compound	system	functional	remark	result
the reaction RuCl2(CO)3* → RuCl2(CO)2* + CO* on Ru(0001) precovered with 13.8 Al per nm²	1.02 nm² cell	rev-vdW-DF2	this method missed its lab check on clean surfaces' barriers; the surface itself rearranges; only an estimate, as no saddle converged	energy of the activated complex relative to the reactant in the gas phase -2.27 eV; transition-state destabilisation relative to the clean surface, both energies referenced to the gas (positive = less stable) 2.36 eV
lanthanum-doped TiO2 anatase with interstitial lithium (1 La in place of Ti and 1 Li_int in 16 formula units)	lowest arrangement found, stress-free, space group P1	HSE06 on r²SCAN+rVV10 geometries	not checked against measurements	calculated bandgap energy 3.59 eV
single Mo adatom on the Al_0.75Si_0.25 top layer of Al(111)	-	RPBE	not checked against measurements; the adatom is metastable, as it's lower once it enters or rearranges the surface; the added element's arrangement is assumed	adatom migration barrier for hopping in the most favorable direction 1.485 eV; E_a (exchange mechanism, adatom with surface atom) 0.099 eV
Al vacancy near the interface of SiO2 deposited on the polar faces of Al0.25Ga0.75N	3.1 Å into the Al0.25Ga0.75N from interface 1, the metal face, (0001), of Al0.25Ga0.75N against SiO2, at a site bonded to 4 N	TASK	one site in one model; a broken-symmetry spin state; the same calculation in HSE06 missed its lab check	U_eff = E(q+1) + E(q−1) − 2E(q) at q = 0 0.25 eV